Simulation summary

Ca3Au2Ge4 [C2/m, monoclinic], 197Au Mössbauer parameters
functional: r2SCAN
ΔE_Q(Au): 3.39 mm/s
principal component of the electric field gradient at the gold site: 32.0 ×10²¹ V/m²
gold electric field gradient (EFG) asymmetry parameter: 0.06

AuIrTe2 [R-3m]
functional: r2SCAN+rVV10
Ir NQCC (absolute value): 323 MHz
highest NQR transition frequency for Ir: 161 MHz

scheelite-type barium molybdate(VI), point defect La_{Ba}, in the growth that favours it most
functional: r2SCAN with HSE06 band edges
remark: further charges may be stable
E_form at the VBM (q = +1): -3.88 eV
E_form at the VBM (q = 0): 0.33 eV

Mg6AuGa2 [Immm], 197Au Mössbauer spectrum
functional: r2SCAN
ΔE_Q(Au): 0.59 mm/s
principal component of the electric field gradient at the gold site: 5.45 ×10²¹ V/m²
gold electric field gradient (EFG) asymmetry parameter: 0.30

Nb7Pt [R-3m, rhombohedral]
functional: r2SCAN
principal component of the electric field gradient at the platinum site: 9.34 ×10²¹ V/m²
platinum electric field gradient (EFG) asymmetry parameter: 0.00

Ba6PdAg [R-3, rhombohedral]
functional: r2SCAN
spin polarization ratio at the Fermi level: -13 %

SrIn2N2 [P63/mmc, hexagonal]
functional: r2SCAN with spin–orbit coupling
remark: The undoped crystal's own electrons and holes change the coefficient by 10 μV/K or more up to 10¹⁹ per cm³ at 900 K, and the second set's often at heavier doping and lower temperature too. Those values hang on the gap, and on giving electrons and holes the same relaxation time. r2SCAN usually makes a gap too narrow. HSE06 gives these bands a gap of 1.12 eV
intrinsic carrier concentration at room temperature: 3.3e+13 cm⁻³

FeNiRh2 [I4/mmm, tetragonal]
functional: r2SCAN with spin–orbit coupling
magneto-crystalline anisotropy energy density K_MCA: 0.039 MJ/m³
anisotropy energy E_ani: 0.0062 meV per magnetic atom